## amorphous HfO2 with 6.7 OH per nm², surface Hf atom (bonded to 5 O, and to F of the adsorbate; 1.3 Å below the adsorbate-free surface's top heavy atom) beside reacted F2 (split into 2 × F (on Hf)), coverage 0.84 per nm²
HSE06 ΔSCF on r2SCAN+rVV10 geometries results
remark: its lab check passed, but had no case like this; one small patch, and a learned potential made the glass; its calibration, in a metal, may not carry over; other products may be lower; less sure for a transition metal in a compound
Hf 4f7/2 core-electron binding energy (CEBE) from the adsorbate-free substrate's vacuum level on a scale anchored to one measured line: 21.41 eV